HSE06 run on CuAl3P2S2 (P-4m2) finished: energy of formation = -0.85 eV/atom
HSE06 run on Nb4InZnC2 (P-6m2) (remark: doubtful: it includes the strain energy of another functional's geometry) finished: energy of formation = -0.54 eV/atom